Calculated properties

crystal	symmetry	theory	avg. distance from Zr to its 8 NNs [angstrom]
Al₂ZrZn₃Ir₆	Immm, orthorhombic	r²SCAN	2.717